DFT results

HfTaGa (Fmmm) | r²SCAN+SOC | volume per atom: 17.9 A^3/atom
LuAsTe (P4/nmm) | DFT (PBEsol) (remark: without LO-TO splitting) | highest optical phonon frequency at Γ: 168 cm^-1
Ga₄NP₂Sb (Pmm2) | PET-OMat-S (machine-learned potential) | lowest zone-center optical phonon frequency (negative if imaginary): 55.80 cm^-1
epsilon-dititanium nitride, uniaxial strain ∥ [110]: +1.5%, transverse dimensions constant | GFN1-xTB (tight binding) | strain energy: 2.277 meV per atom | uniaxial tensile stress (negative in compression): 3.167 GPa